| crystal | symmetry | system | theory | remark | result |
|---|---|---|---|---|---|
| LuWO<sub>4</sub> | #65 | - | PET-OMAD-S (machine-learned potential) | doubtful: it relaxed to a cell whose proportions differ from the given one's by over 8%; without LO-TO splitting | top optical phonon 779 cm-1 |
| W | Im-3m | -1.5% uniaxial strain along [110] | MACE-MPA-0 (machine-learned potential) | - | energy relative to the unstrained cell 4.513 meV/atom; uniaxial stress, positive in tension -6.046 GPa |
| orthorhombic perovskite BiInO<sub>3</sub> | #33 | (100) biaxial strain, ε = +1.5% | mBJ | - | calculated band gap 3.98 eV |
| Pd5Ni2Si2Ge2 | P3m1 | - | MACE-MPA-0 (machine-learned potential) | - | lowest optical phonon at the zone centre (negative if imaginary) 29.30 cm⁻¹ |
| C4H12AuN2O6 | C2/c | in the C4H12CuN2O6 lattice | HSEsol | - | calculated band gap 0.00 eV |
| BaPd<sub>2</sub>O<sub>4</sub> | #11 | - | DFT (r2SCAN) | - | hole mass (harmonic mean over directions) 1.013 m_e |
| BaVF<sub>6</sub> | #148 | - | DFT (LDA) | - | calculated band gap 0.00 eV |
| BiSF | #129 | - | DFT (LDA) | - | volume 17.1 Å³/atom |
| Sn<sub>3</sub>S<sub>2</sub>Se<sub>2</sub>Te<sub>2</sub> | #156 | - | rev-vdW-DF2 | - | volume 27.0 Å³/atom |
| V<sub>5</sub>MnFe<sub>4</sub> | #123 | - | rVV10 | without LO-TO splitting | top optical phonon 316 cm-1 |
| Sr<sub>3</sub>HfTiO<sub>7</sub> | #107 | (110) biaxial strain, ε<sub>∥</sub> = +2.25%, ε<sub>⊥</sub> = 0 | DFT (r2SCAN) | - | calculated band gap 2.20 eV |
| TiCo<sub>4</sub>Al<sub>3</sub> | #139 | under an applied pressure of 9 GPa | LAK | - | calculated band gap 0.00 eV |